When the band of the O-H stretch of OH bonded to three Al (one mode per cell) at the reacting site after the step O-H* + HfCl4 → O-HfCl3* + HCl on hydroxylated α-Al2O3(1-102), with 4.1 terminal OH and 4.1 bridging OH per nm² (1.2 nm² cell) is calculated with DFT-PBEsol (remark: not checked against measurements; the product may have lower forms; rough, from few k-points), the IR band intensity per simulation cell (sum over both field directions parallel to the surface) is 79 km/mol. We ran r2SCAN ΔSCF on r2SCAN+rVV10 geometries on a C atom (in a molecule with no bond to the surface; bonded to 3 H and Si; one of 3 alike) of intact adsorbed SiMe3F on a-SiO2 (4.1 OH/nm²) (at a coverage of 0.69/nm²) (remark: its lab check passed, but had no case like this; one small patch, and a learned potential made the glass; the surface is metastable, as it has a lower form) and found that its BE(C 1s) relative to E_vac of the surface prior to adsorption (single-line experimental calibration) is 289.33 eV. We ran r2SCAN molecular dynamics on the recoil ejection of AlF from the surface of initially bare Al(111), then modified (added F: 14.5 per nm²) (kick along the outward normal to the group AlF as a whole, which has 1 Al-Al and 4 Al-F bonds to the surface and whose Al lies 1.46 Å below the highest atom, 0.83 nm² cell at 0 K, one trajectory after a recoil of 8.315 eV) and found that its outgoing polar angle θ_out of AlF2 at the point of escape is 61 deg, its in-plane translational energy of AlF2 on leaving the surface is 0.81 eV, its ro-vibrational KE of AlF2 upon detachment from the surface is 0.13 eV, its slab kinetic energy as AlF2 clears the surface is 1.29 eV and its maximum atomic displacement in the slab as the AlF2 clears the surface is 2.15 Å. We ran BEEF-vdW on rev-vdW-DF2 geometries on an ordered monolayer of the carboxylic acid C19H38O2 (R-COOH → RCOO* + H*, R = octadecyl, H* on a surface anion) on bare rutile SnO2(110) (3.11 molecules per nm², 2 per cell) (remark: not checked against measurements; sensitive to the slab's thickness) and found that its energy of reaction per attached molecule starting from the unfunctionalised substrate and the gas (negative if downhill) is -3.12 eV. We ran harmonic transition-state theory on RPBE//rev-vdW-DF2 on *Ni(CO)4 decomposition to *Ni(CO)3 + *CO over the Si-terminated (111) facet of NiSi2 already covered by 5.2 I adatoms per nm² (supercell area of 1.15 nm²) (remark: only an estimate, as no saddle converged; may be too fast, as any rise to the separated fragments isn't counted; the reactant is unbound in this method, so this means little) and found that its 200 °C forward rate constant, log10(k/s⁻¹) is -13.9, its 300 °C forward rate constant, log10(k/s⁻¹) is -9.7 and its 400 °C forward rate constant, log10(k/s⁻¹) is -6.8. We ran HSE06-D3(BJ)//r2SCAN+rVV10 on the etch step (*Ge)2GeI2 + HI(g) → (*Ge)GeI3 + *GeH (HI breaking the Ge-Ge back bond; once the site has reacted with 1 HI) on Ge(100)-(2×1), with one H on each dimer atom (1.28 nm² cell) (remark: its k-points omit Γ, so the gap may be too wide) and found that its calculated HOMO–LUMO gap of the thin slab before the step, including surface states is 1.85 eV, its slab HOMO energy vs. vacuum before the reaction step is -5.37 eV, its E_LUMO − E_vac of the slab before reaction is -3.52 eV, its calculated HOMO–LUMO gap of the thin slab at the transition state, including surface states is 1.07 eV and its calculated post-reaction thin-slab bandgap (products adsorbed, surface states included) is 1.49 eV. We ran DFT (r2SCAN) on an O atom (bonded to 3 In and 1 Zn at 1.95 to 2.50 Å) in amorphous In-Ga-Zn-O (In:Ga:Zn = 10:1:1) (quenched, defect-free, sample ID 6) (remark: such values missed their lab check; a learned potential made the glass) and found that its ¹⁷O quadrupole coupling C_Q (eQV_zz/h) is 4.24 MHz and its quadrupole asymmetry parameter η is 0.43. We ran ωB97X-D3(BJ) on the gas-phase protolysis Cu(dmap)2 + (CH3)2NNH2 → Cu(CH3N(CH3)NH)(dmap) + Hdmap (Hdmap: 1-dimethylamino-2-propanol, dmap: 1-dimethylamino-2-propoxide) and found that its doublet TS entropy relative to isolated reactants (T = 298 K, p = 1 bar) is -200.9 J/(mol K) and its ZPE(TS) − ΣZPE(isolated reactants) for the doublet path is -5.0 kJ mol⁻¹. We ran HSE06 ΔSCF on r2SCAN+rVV10 geometries on a C atom (bonded to 3 H and N; one of 2 alike) of intact adsorbed SiH3(NMe2) on bare AlN(10-10) (coverage 1.08 per nm²) (remark: its lab check passed, but had no case like this; at best metastable, as a reacted form is lower) and found that its BE(C 1s) relative to E_vac of the surface prior to adsorption (single-line experimental calibration) is 290.33 eV. When an O atom (neighbours Ga at 1.90 Å (which has 3 O), Zn at 1.99 Å (4 O), Ga at 2.14 Å (5 O), Zn at 2.15 Å (4 O); 5.56 Å from the defect) at an O vacancy holding one H (charge 0; as H on metal; the missing O was bonded to 2 Ga and 1 Zn; nearest metals Ga at 1.8 Å, Ga at 1.8 Å, Zn at 2.2 Å, Ga at 3.0 Å and Zn at 3.1 Å) in a-Ga-Zn-O (cation ratio Ga:Zn = 2:1) is calculated with LAK on r2SCAN geometries (remark: a learned potential made the glass; this form is never the stable one in HSE06), the s-channel spin population in the atom's projector augmented-wave sphere is 0.005 electrons and the np↑ − np↓ within the atomic PAW sphere is 0.053 electrons. When an ordered monolayer of the amine C8H19N (R-NH2 → RNH2*, R = octyl) on clean Pd(111) (4.36 molecules per square nanometre, with 2 in the computational cell) is calculated with rev-vdW-DF2 (remark: not checked against measurements; r2SCAN+rVV10's magnetism here may be an artefact), the energy of reaction per attached molecule starting from the unfunctionalised substrate and the gas (negative if downhill) is -1.48 eV, the monolayer formation energy per unit area from the uncoated surface and the gas (negative if favourable) is -6.5 eV/nm² and the work function Φ of the uncoated substrate is 5.56 eV. When Sb migration by the vacancy mechanism in NbC (Fm-3m) (on C's site, paired with a vacancy of C) is calculated with DFT (r2SCAN) (remark: not checked against measurements), the vacancy–solute binding energy, positive for attraction is -0.03 eV. When the hydrogen interstitial (H_i) in the vicinity of the monolayer MoS2/a-SiO2 interface (ML MoS2, d = 0.4 Å from interface 1, coordinated by 1 O for q = +1 and by 1 H for q = -1) is calculated with HSE06+D3(BJ) (remark: one site in one model; a metastable level; the defect moves or rebonds away from this site; its depth differs with its charge; this method missed its lab check), the 0/-1 transition energy above the valence-band top of single-layer MoS2 is 1.50 eV, the thermodynamic (0/-1) charge-state transition level below the CB minimum of single-layer MoS2 is 0.62 eV, the (0/-1) charge transition level above the a-SiO2 VBM is 4.20 eV and the separation between the amorphous SiO2 conduction-band edge and the 0/-1 trap level, EC − Et is 3.27 eV. When the reaction SiH2Cl2* → SiHCl2* + H* on Si-terminated PtSi(011) (axes b < a < c) precovered with 4.4 PF3 per nm² (supercell area of 1.58 nm²) is calculated with rev-vdW-DF2 (remark: the layer has a lower arrangement that the search missed; the barrier may be too high, as the path starts above the reactants' lowest state; the layer rearranges into a higher form than its reference, and a lower one may exist; the search may have missed a lower arrangement of the layer), the silicon-hydrogen distance in the activated complex (bond being broken) is 1.65 Å, the modulus of the imaginary harmonic frequency of the transition structure on a rigid slab is 332 cm-1, the net charge on the adsorbate at the saddle point (Bader partitioning) is -0.18 e and the ZPE correction to the forward barrier is -0.08 eV. When an O atom (of a hydroxyl; neighbours Zn at 1.97 Å (which has 4 O), Zn at 2.00 Å (4 O), Zn at 2.38 Å (4 O); H at 0.982 Å; 0.98 Å from the defect) at interstitial H (charge +1; as a hydroxyl; nearest metals Zn at 2.3 Å, Zn at 2.4 Å, Ga at 2.8 Å, Zn at 3.1 Å and Ga at 3.2 Å) in amorphous In-Ga-Zn-O (In:Ga:Zn = 1:1:2) is calculated with DFT (r2SCAN) (remark: not checked against measurements; a learned potential made the glass; without the cell's charged background, about 0.2 eV higher per unit of positive charge; with the core hole its sign may differ), the initial-state O 1s core-level shift (CLS) from the mean O binding energy in the defect-free film is 0.46 eV and the initial-state O 1s core-level shift (CLS) from the same atom's binding energy in the pristine structure is 0.58 eV. We ran optB88-vdW//rev-vdW-DF2 on the reaction between adsorbed Al(CH3CH(CH2)CH3)2 and adsorbed RuF5 yielding Al(CH3CH(CH2)CH3)2F and RuF4 adsorbates on aluminum-terminated RuAl(100) (remark: this method puts whole depositions too far uphill) and found that its reaction energy E_rxn, non-interacting separate adsorbates is -2.63 eV. We ran LC-ωPBE on a dangling bond on a Ga atom back-bonded to two As and one O, near the interface between Al2O3 and In0.5Ga0.5As(001) terminated by cations (0.5 Å into the In0.5Ga0.5As from interface 2, the lower cation-terminated (001) face of In0.5Ga0.5As against Al2O3, total charge 0, reaction: Ga• + H2S → Ga-SH + H) (remark: one path at one site in one model; the dangling bond's spin starts on another atom; the released atom ends up bonded, not free; not checked against measurements) and found that its ΔE‡ (forward) is 0.98 eV, its reverse energy barrier is 0.11 eV and its total-energy change from initial to final state is 0.88 eV. When randomly placed F atoms on Cu sites in AlCu (C2/m) (concentration 12% on the copper sublattice, 6.0 per 100 sites overall) is calculated with r2SCAN on PBEsol geometries (remark: many defects may have changed form on relaxing), the DOS at EF is 0.21 states/(eV atom). We ran HISS on O-site N near the a-HfO2/a-InGaZn4O7 interface (d = 4.0 Å from interface 2 into a-InGaZn4O7, first shell 1 Ga / 2 Zn) (remark: one site in one model; a metastable level in HSE06; the same calculation in HSE06 missed its lab check) and found that its (+1/0) charge transition level above the a-InGaZn4O7 VBM is 2.20 eV. We ran harmonic transition-state theory on optB88-vdW//rev-vdW-DF2 on the reaction NiCp(NO)* → Ni(cyclo[CCHCHCHCH])(NO)* + H* on Ni/Si-terminated NiSi(111) precovered with 5.2 CH3 per nm² (1.16 nm² cell) (remark: the same calculation in rev-vdW-DF2 missed its lab check on clean surfaces' barriers; the barrier may be too high, as the path starts above the reactants' lowest state; the layer rearranges into a higher form than its reference, and a lower one may exist; may be too fast, as any rise to the separated fragments isn't counted) and found that its log10(reaction probability per collision from the gas) at 300 °C, site blocking by the layer ignored is -12.9. We ran hybrid DFT (HSE06) on a Mg–Mg defect pair (Mg_Ga–Mg_Ga) in beta-gallium oxide (charge +1, spin 3/2, on the Ga site with 6 O at a mean 2.00 Å and the Ga site with 6 O at a mean 2.00 Å, about C1 symmetry, nucleus: Ga with 4 O at 1.80 to 1.91 Å, 1.91 Å from the atom with the most spin) (remark: the isotropic part lacks core polarization) and found that its principal value of A(⁶⁹Ga) closest to zero is -25.3 MHz, its ⁶⁹Ga principal hyperfine coupling constant (second largest in magnitude) is -26.9 MHz and its largest-magnitude principal value of the ⁶⁹Ga hyperfine tensor is -28.0 MHz. We ran HSE06 band edges on the r2SCAN+rVV10 line-up on (0001)-oriented wurtzite Al0.67Sc0.33N between short-circuited titanium-terminated TiN(111) electrodes (8 cation planes thick, ordered alloy with zigzag chains of the rarer cation, rock-salt TiN strained to fit the film, single domain, with In in place of all the outermost cations at its top interface, polarized away from the top interface) (remark: this method missed its lab check; the electrode is strained by up to 5.6%; an interface reacted) and found that its Φn (P pointing away from the interface) is 2.28 eV, its Φn (P pointing toward the interface) is 2.00 eV, its hole barrier Φh at the interface with negative bound polarization charge is 1.82 eV and its p-type Schottky barrier with polarisation pointing towards the interface is 2.10 eV. When a Si–Si defect pair (Si_Hf–Si_Hf) in monoclinic hafnium oxide (net spin moment: 1 μB for charge -1, 0 μB for charge -2) is calculated with HISS + one-dimensional multiphonon theory with HSE06 coupling (remark: one charge is never the lowest (negative U); such values missed their lab check badly, and real capture can be far faster), the electron capture cross section by direct multiphonon emission at 300 K for the defect in charge state -1 is 7.5e-17 cm². When Ge substituting for Cu at the Σ5 (210)[001] symmetric tilt grain boundary in fcc Cu (one Ge atom per 0.14 nm² of boundary, pulled along its normal at 0 K with the lateral lattice held, 30-site bicrystal 3.6 Å across at its narrowest with boundaries 12 Å apart, strain counted from the clean bicrystal's length, tension positive) is calculated with RPBE, the normal stress at 18% strain is 7.7 GPa.